- BaScAs in P4/nmm, no. 129: hybrid DFT (HSE06) density of states within about 0.4 eV of the Fermi energy 0.567 states/eV per atom
- Nb$_{10}$C$_{7}$ in C2/m, no. 12, (110) slab, slab thickness = 9.7 Å: DFT (PBEsol) density of states within about 0.2 eV of the Fermi energy 0.597 states/eV per atom
- Ca$_{3}$ZnAl$_{3}$Ge$_{2}$ in P-62m, no. 189: r2SCAN+SOC (remark: doubtful: it includes the strain energy of another functional's geometry) ΔH$_{f}$ -0.51 eV/atom
- In$_{3}$GaSe$_{4}$ in Pm-3m, no. 221: DFT (r2SCAN) bulk elastic modulus 61 GPa
- MnAu2Zn in Fm-3m, (110) surface, 8.9 Å film: r2SCAN+rVV10 magnetization M 1.13 μB per atom
- GeS$_{2}$ in P4$_{2}$/nmc, no. 137, Bi at the Ge position, on 1 of 8 sublattice sites: TASK (remark: doubtful: the moment doesn't fit the electron count, so bands are partly filled on this k-mesh) total magnetic moment per cell 0.778 μ_B, maximum local spin moment 0.133 μ_B
- K$_{16}$BC$_{15}$ in P2, no. 3: DFT (r2SCAN) computed energy separation between the highest filled and lowest empty states 1.387 eV
- Ca2AuCu3Ge4 in P-4m2, Pt substituting for Au, 1 in 4: DFT (r2SCAN) substitutional energy -0.95 eV
- Zn$_{6}$S$_{3}$Se$_{2}$Te in C222, no. 21, neutral S vacancy (site 1 of 2), relative to the pure elements, supercell of 24 atoms: DFT-LDA (remark: doubtful: it includes the strain energy of another functional's geometry) energy of formation 4.15 eV
- LiSnBr$_{3}$ in R3c, no. 161, (11-20) slab, slab thickness = 10.8 Å: rev-vdW-DF2 computed band gap 2.59 eV
- Y$_{2}$Ir$_{3}$Ga in P6$_{3}$/mmc, no. 194, neutral antisite Y on the Ir sublattice, 36-atom supercell: HSE12s density of states within about 0.4 eV of the Fermi energy 0.481 states/eV per atom
- B2 RuSi, Pb at the Ru position, 6.25% Pb doping: DFT (PBEsol) density of states within about 0.4 eV of the Fermi energy 0.331 states/eV per atom